{"formula": "Ru0.25Ti0.75O2", "sg": "P42/mnm, No. 136", "case": "random solid solution", "xc": "HSE06 hybrid DFT", "calculated band gap [eV]": 1.8}
{"formula": "SrZr0.75Ru0.25O3", "sg": "Pnma, No. 62", "case": "random solid solution", "xc": "HSE06 hybrid DFT", "calculated band gap [eV]": 1.6}
{"formula": "Cu2CdSi0.75Ge0.25S4", "sg": "Pmn21, No. 31", "case": "random solid solution", "xc": "HSE06 hybrid DFT", "calculated band gap [eV]": 2.1}
{"formula": "Cu2Cd0.5Zn0.5GeSe4", "sg": "I-42m", "case": "random alloy", "xc": "HSE06 hybrid DFT", "calculated band gap [eV]": 0.8}
{"formula": "(Sr0.35Ca0.65)2CuO3", "sg": "Immm, No. 71", "case": "random solid solution", "xc": "HSE06 hybrid DFT", "calculated band gap [eV]": 3.2}
{"formula": "AgIn0.25Al0.75Te2", "sg": "I-42d, No. 122", "case": "random solid solution", "xc": "HSE06 hybrid DFT", "calculated band gap [eV]": 1.8}
{"formula": "CdTeS (S fraction 0.114)", "sg": "F-43m, No. 216", "case": "random solid solution", "xc": "HSE06 hybrid DFT", "calculated band gap [eV]": 1.5}
{"formula": "BaZr0.75Bi0.25O3", "sg": "Pm-3m, No. 221", "case": "random solid solution", "xc": "HSE06 hybrid DFT", "calculated band gap [eV]": 1.4}
{"formula": "Zr3ON", "sg": "R-3, No. 148", "xc": "r2SCAN meta-GGA", "calculated band gap [eV]": 0.0}